low quartz (silicon(IV) oxide), (As_Si–F_i) defect complex, charge +1, spin 1/2, about C1 symmetry, nucleus: O with 2 Si at 1.65 Å, 1.93 Å from the atom with the most spin; PBEsol on HSE06 geometries; isotropic ¹⁷O hyperfine coupling a: -87.4 MHz; axial ¹⁷O hyperfine coupling b (A∥ = a + 2b): -65.0 MHz; quadrupole coupling eQVzz/h of ¹⁷O: 7.02 MHz; net spin on the atom (in its Voronoi cell): 0.392 electrons
wurtzite zinc monoxide, Co_Zn, charge +1, spin 2, about Cs symmetry, nucleus: O with 4 Zn at 1.95 to 1.98 Å, 4.96 Å from the atom with the most spin, mean of 6 alike; r²SCAN on HSE06 geometries (remark: in a test radical the isotropic part was over 25% off the all-electron value); isotropic ¹⁷O hyperfine coupling a: -0.46 MHz; axial ¹⁷O hyperfine coupling b (A∥ = a + 2b): -0.28 MHz
m-hafnium(IV) oxide, Au_Hf, charge -2, spin 1/2, about C1 symmetry, nucleus: O with 2 Hf at 1.99 to 2.06 Å and 1 Au at 2.08 Å, 2.08 Å from the atom with the most spin; r²SCAN on HSE06 geometries (remark: in a test radical the isotropic part was over 25% off the all-electron value); isotropic ¹⁷O hyperfine coupling a: -76.4 MHz; axial ¹⁷O hyperfine coupling b (A∥ = a + 2b): -18.9 MHz
MgO [Fm-3m], C on O's site, charge 0, spin 1, about D3d symmetry, nucleus: O with 6 Mg at 2.08 to 2.11 Å, 3.03 Å from the atom with the most spin, mean of 6 alike; DD-PBE0 on HSE06 geometries; isotropic ¹⁷O hyperfine coupling a: -0.73 MHz; axial ¹⁷O hyperfine coupling b (A∥ = a + 2b): -0.95 MHz; quadrupole coupling eQVzz/h of ¹⁷O: 0.50 MHz; net spin on the atom (in its Voronoi cell): 0.007 electrons
A-lanthanum sesquioxide, Al_La, charge -1, spin 1/2, about Cs symmetry, nucleus: O with 4 La at 2.32 to 2.43 Å, 2.43 Å from the atom with the most spin, mean of 2 alike; PBEsol on HSE06 geometries (remark: the cell is far too small for this state); isotropic ¹⁷O hyperfine coupling a: -0.04 MHz; axial ¹⁷O hyperfine coupling b (A∥ = a + 2b): -2.96 MHz; quadrupole coupling eQVzz/h of ¹⁷O: 0.80 MHz; net spin on the atom (in its Voronoi cell): 0.064 electrons
beta-Ga2O3 [C2/m], vacancy of Ga, charge +2, spin 3/2, on the Ga site with 4 O at a mean 1.84 Å, about C1 symmetry, nucleus: O with 1 O at 1.31 Å, 6.47 Å from the atom with the most spin; PBEsol on HSE06 geometries (remark: a lower, rearranged state exists; the state is in doubt; the ground state is unsure); isotropic ¹⁷O hyperfine coupling a: -8.52 MHz; axial ¹⁷O hyperfine coupling b (A∥ = a + 2b): -29.2 MHz; quadrupole coupling eQVzz/h of ¹⁷O: 14.1 MHz; net spin on the atom (in its Voronoi cell): 0.589 electrons
baddeleyite (zirconium(IV) oxide), (N_O–V_O) defect complex, charge 0, spin 1/2, on the O site with 4 Zr at a mean 2.21 Å and the O site with 3 Zr at a mean 2.09 Å, about C1 symmetry, nucleus: O with 3 Zr at 2.06 to 2.15 Å, 3.61 Å from the atom with the most spin; r²SCAN on HSE06 geometries (remark: in a test radical the isotropic part was over 25% off the all-electron value); isotropic ¹⁷O hyperfine coupling a: -10.4 MHz; axial ¹⁷O hyperfine coupling b (A∥ = a + 2b): -2.94 MHz
tetragonal strontium titanium trioxide [I4/mcm], (V_O–V_Sr) defect complex, charge +1, spin 1/2, on the O site with 4 Sr and 2 Ti at a mean 2.49 Å, about C1 symmetry, nucleus: O with 2 Ti at 1.93 to 2.30 Å and 3 Sr at 2.58 to 2.94 Å, with the most spin, mean of 2 alike; HSE06 (remark: this charge is never the stable one; some of the distortion may be the host's own); isotropic ¹⁷O hyperfine coupling a: -47.8 MHz; axial ¹⁷O hyperfine coupling b (A∥ = a + 2b): -76.2 MHz; quadrupole coupling eQVzz/h of ¹⁷O: -7.67 MHz; field-gradient asymmetry η: 0.26; net spin on the atom (in its Voronoi cell): 0.484 electrons; net s spin on the atom (in its PAW sphere): 0.009 electrons